First-principles data

We ran the learned potential PET-MAD, at its own relaxed structure and not DFT's on triclinic InGe (indium germanide) (P-1) and found that its volume in a learned potential, at its own relaxed structure is 25.37 Å³ per atom, its formation energy in a learned potential, at its own relaxed structures is 0.020 eV per atom and its energy above rivals in a learned potential, at its own relaxed structures is 20 meV per atom.
We ran the learned potential PET-OMATPES, at its own relaxed structure and not DFT's on orthorhombic CaNiSnN2 (calcium nickel tin nitride) (Pnma) and found that its volume in a learned potential, at its own relaxed structure is 15.41 Å³ per atom, its formation energy in a learned potential, at its own relaxed structures is -0.188 eV per atom and its energy above rivals in a learned potential, at its own relaxed structures is 313 meV per atom.
When trigonal LaYMgO4 (lanthanum yttrium magnesium oxide) (P-3m1) is calculated with the learned potential PET-MAD, at its own relaxed structure and not DFT's, the volume in a learned potential, at its own relaxed structure is 14.04 Å³ per atom, the formation energy in a learned potential, at its own relaxed structures is -3.461 eV per atom and the energy above rivals in a learned potential, at its own relaxed structures is 100 meV per atom.
When orthorhombic BaSrCu2S3 (barium strontium copper sulfide) (Pnma) is calculated with the learned potential PET-MAD, at its own relaxed structure and not DFT's, the volume in a learned potential, at its own relaxed structure is 22.91 Å³ per atom, the formation energy in a learned potential, at its own relaxed structures is -1.447 eV per atom and the energy above rivals in a learned potential, at its own relaxed structures is 75 meV per atom.
We ran the learned potential PET-MAD, at its own relaxed structure and not DFT's on hexagonal intermetallic Ir2Zn3Sn2 (P6_3/mmc) and found that its volume in a learned potential, at its own relaxed structure is 17.34 Å³ per atom, its formation energy in a learned potential, at its own relaxed structures is -0.165 eV per atom and its energy above rivals in a learned potential, at its own relaxed structures is 144 meV per atom.
When triclinic SrCu3O3 (strontium copper oxide) (P1) is calculated with the learned potential PET-MAD, at its own relaxed structure and not DFT's, the volume in a learned potential, at its own relaxed structure is 14.10 Å³ per atom, the formation energy in a learned potential, at its own relaxed structures is -1.234 eV per atom and the energy above rivals in a learned potential, at its own relaxed structures is 83 meV per atom.
We ran the learned potential PET-MAD, at its own relaxed structure and not DFT's on cubic Sn16Ge (tin germanide) (Fd-3m) and found that its volume in a learned potential, at its own relaxed structure is 39.89 Å³ per atom, its formation energy in a learned potential, at its own relaxed structures is 0.056 eV per atom and its energy above rivals in a learned potential, at its own relaxed structures is 56 meV per atom.
When cubic Cs2KAs (cesium potassium arsenide) (F-43m) is calculated with the learned potential PET-MAD, at its own relaxed structure and not DFT's, the volume in a learned potential, at its own relaxed structure is 39.12 Å³ per atom, the formation energy in a learned potential, at its own relaxed structures is -0.405 eV per atom and the energy above rivals in a learned potential, at its own relaxed structures is 41 meV per atom.
We ran the learned potential PET-MAD, at its own relaxed structure and not DFT's on Cu3TaO4 (C2/c) and found that its volume in a learned potential, at its own relaxed structure is 13.66 Å³ per atom, its formation energy in a learned potential, at its own relaxed structures is -1.537 eV per atom and its energy above rivals in a learned potential, at its own relaxed structures is 95 meV per atom.
We ran the learned potential PET-OMATPES, at its own relaxed structure and not DFT's on monoclinic Nb2VO7 (niobium vanadium oxide) (P2_1/c) and found that its volume in a learned potential, at its own relaxed structure is 11.56 Å³ per atom, its formation energy in a learned potential, at its own relaxed structures is -2.652 eV per atom and its energy above rivals in a learned potential, at its own relaxed structures is 17 meV per atom.
When triclinic Sr3RuSb3 (strontium ruthenium antimonide) (P-1) is calculated with the learned potential PET-MAD, at its own relaxed structure and not DFT's, the volume in a learned potential, at its own relaxed structure is 31.56 Å³ per atom, the formation energy in a learned potential, at its own relaxed structures is -0.898 eV per atom and the energy above rivals in a learned potential, at its own relaxed structures is 111 meV per atom.
We ran the learned potential PET-MAD, at its own relaxed structure and not DFT's on Bi2Pd3S6 (C2/m) and found that its volume in a learned potential, at its own relaxed structure is 21.26 Å³ per atom, its formation energy in a learned potential, at its own relaxed structures is -0.391 eV per atom and its energy above rivals in a learned potential, at its own relaxed structures is 63 meV per atom.
We ran the learned potential PET-MAD, at its own relaxed structure and not DFT's on cubic Ag4CaO3 (silver calcium oxide) (I2_13) and found that its volume in a learned potential, at its own relaxed structure is 17.81 Å³ per atom, its formation energy in a learned potential, at its own relaxed structures is -0.799 eV per atom and its energy above rivals in a learned potential, at its own relaxed structures is 127 meV per atom.
We ran the learned potential PET-OMATPES, at its own relaxed structure and not DFT's on Co3P4 (P21/m) and found that its volume in a learned potential, at its own relaxed structure is 12.47 Å³ per atom, its formation energy in a learned potential, at its own relaxed structures is -0.395 eV per atom and its energy above rivals in a learned potential, at its own relaxed structures is 123 meV per atom.
We ran the learned potential PET-OMATPES, at its own relaxed structure and not DFT's on La2AlWN5 (Pbca) and found that its volume in a learned potential, at its own relaxed structure is 13.55 Å³ per atom, its formation energy in a learned potential, at its own relaxed structures is -1.319 eV per atom and its energy above rivals in a learned potential, at its own relaxed structures is 143 meV per atom.
We ran the learned potential PET-MAD, at its own relaxed structure and not DFT's on monoclinic Cu3Te (copper telluride) (Cm) and found that its volume in a learned potential, at its own relaxed structure is 17.59 Å³ per atom, its formation energy in a learned potential, at its own relaxed structures is 0.002 eV per atom and its energy above rivals in a learned potential, at its own relaxed structures is 56 meV per atom.
When monoclinic RuTe (ruthenium telluride) (Cm) is calculated with the learned potential PET-MAD, at its own relaxed structure and not DFT's, the volume in a learned potential, at its own relaxed structure is 20.69 Å³ per atom, the formation energy in a learned potential, at its own relaxed structures is -0.114 eV per atom and the energy above rivals in a learned potential, at its own relaxed structures is 182 meV per atom.
We ran the learned potential PET-MAD, at its own relaxed structure and not DFT's on Al2IrO5 (Pbam) and found that its volume in a learned potential, at its own relaxed structure is 11.74 Å³ per atom, its formation energy in a learned potential, at its own relaxed structures is -2.217 eV per atom and its energy above rivals in a learned potential, at its own relaxed structures is 203 meV per atom.
When CoSc2VN4 (P21/m) is calculated with the learned potential PET-OMATPES, at its own relaxed structure and not DFT's, the volume in a learned potential, at its own relaxed structure is 9.89 Å³ per atom, the formation energy in a learned potential, at its own relaxed structures is -1.243 eV per atom and the energy above rivals in a learned potential, at its own relaxed structures is 168 meV per atom.
We ran the learned potential PET-MAD, at its own relaxed structure and not DFT's on orthorhombic NaZnAlN2 (sodium zinc aluminum nitride) (Pnma) and found that its volume in a learned potential, at its own relaxed structure is 11.42 Å³ per atom, its formation energy in a learned potential, at its own relaxed structures is -0.650 eV per atom and its energy above rivals in a learned potential, at its own relaxed structures is 92 meV per atom.
We ran the learned potential PET-MAD, at its own relaxed structure and not DFT's on triclinic Bi3S5 (bismuth sulfide) (P-1) and found that its volume in a learned potential, at its own relaxed structure is 26.09 Å³ per atom, its formation energy in a learned potential, at its own relaxed structures is -0.321 eV per atom and its energy above rivals in a learned potential, at its own relaxed structures is 81 meV per atom.
We ran the learned potential PET-MAD, at its own relaxed structure and not DFT's on monoclinic gold dioxide (P2_1/c) and found that its volume in a learned potential, at its own relaxed structure is 11.30 Å³ per atom, its formation energy in a learned potential, at its own relaxed structures is 0.146 eV per atom and its energy above rivals in a learned potential, at its own relaxed structures is 262 meV per atom.
We ran the learned potential PET-MAD, at its own relaxed structure and not DFT's on orthorhombic La2BN3 (Pmmn) and found that its volume in a learned potential, at its own relaxed structure is 16.44 Å³ per atom, its formation energy in a learned potential, at its own relaxed structures is -1.542 eV per atom and its energy above rivals in a learned potential, at its own relaxed structures is 43 meV per atom.
We ran the learned potential PET-MAD, at its own relaxed structure and not DFT's on cubic Mg9N2Te6 (I-43m) and found that its volume in a learned potential, at its own relaxed structure is 25.10 Å³ per atom, its formation energy in a learned potential, at its own relaxed structures is -0.788 eV per atom and its energy above rivals in a learned potential, at its own relaxed structures is 248 meV per atom.